Simulation summary

formula; symmetry; case; theory; remark; result
nickel metasilicate (NiSiO3); C2/c, #15; (001) surface, film thickness 9.7 Å; DFT-HSE06; doubtful: the cells may differ in a second way, such as a distortion that only some of them made, so their differences needn't come from the stated change; specific surface energy 1.17 J/m²
CsNaSb; I4/mmm; Bi substituting for Sb, 1 in 10; DFT-PBEsol; -; average DOS within approximately ±0.4 eV of the Fermi level 0.262 states/eV per atom
Al4PAsSb2; P3m1, #156; -; DFT-PBEsol; -; bulk modulus B_0 63 GPa
V3Cr5; P4/mmm, #123; (110) surface, film thickness 6.1 Å; HISS; -; average DOS within approximately ±0.2 eV of the Fermi level 0.681 states/eV per atom
Al5P2AsSb2; R3m, #160; -; MACE-MPA-0 (machine-learned potential); without LO-TO splitting; highest-frequency Γ mode without LO–TO splitting 422 1/cm
SnGe3Se2Te2; Cm, #8; -; DFT-PBEsol; -; average volume per atom 25.1 Å^3/atom
AuCuInSn3; P3m1, #156; As replacing Sn (AsSn) (site 4 of 6), 1 in every 18 substituted; PET-OMat-S (machine-learned potential); -; ΔE_sub 0.03 eV
Sc4PdAu2Ga; R-3m; In substituting for Ga, 1 in 4; DFT-r2SCAN; -; "a 4.766 angstrom; unit cell dimension c 23.28 angstrom; average distance from the impurity site to the 14 nearest atoms 3.126 angstrom; lattice volume change on a per-atom basis 1.059 %"
Si11C3; Cm, #8; Sb replacing Si (SbSi) (site 7 of 11), 1 in every 33 substituted; MACE-MPA-0 (machine-learned potential); -; ΔE_sub 0.91 eV
ordered Ba0.5Sr0.5O2; Cmmm, #65; -; DFT-r2SCAN; -; alloy formation enthalpy from the I4/mmm parent compounds BaO2 and SrO2 33.21 meV atom⁻¹
NaAu3Co4O8; Imm2, #44; -; DFT-HSE06; -; formation energy from the elements -1.00 eV/atom
BiSbTe3; R3m, #160; ultrathin sheet, number of layers: 3; r2SCAN+D3(BJ); -; cleavage energy E_cl 0.33 J/m²
Y2TaNbN4O2; Pm; -; DFT-r2SCAN; -; bulk modulus B_0 181 GPa
CaAuBi; Cmc21; neutral Ca vacancy, 24-atom cell, from the pure elements; DFT-r2SCAN; -; formation energy E_f 2.46 eV
YCoGa; P31m, #157; Al replacing Ga (AlGa), 1 in every 9 substituted; PET-OMAD-S (machine-learned potential); -; ΔE_sub 0.06 eV
LaHg2; P6/mmm, #191; (11-20) surface, film thickness 10.0 Å; DFT-r2SCAN; -; "avg. NN distance r_NN 3.072 angstrom; film thickness (nucleus to nucleus) 8.033 angstrom; minimum interatomic distance 2.849 angstrom"